{"compound": "PdYBaSe3", "space_group": "Pnma, no. 62", "method": "r2SCAN+rVV10", "5p orbital population per Ba atom (occupied states)": 6.0, "band center ε_5p − E_F of occupied Ba states [eV]": -13.11, "4d orbital population per Y atom (occupied states)": 1.8, "4d orbital population per Pd atom (occupied states)": 9.2, "band center ε_4d − E_F of occupied Pd states [eV]": -2.59, "4p orbital population per Se atom (occupied states)": 4.9}
{"compound": "UCe2Li6N6", "space_group": "P-31m, no. 162", "method": "r2SCAN", "average QTAIM atomic volume of Li [Å^3]": 3.3, "average QTAIM atomic volume of Ce [Å^3]": 17.5, "average QTAIM atomic volume of U [Å^3]": 16.3, "average QTAIM atomic volume of N [Å^3]": 18.3}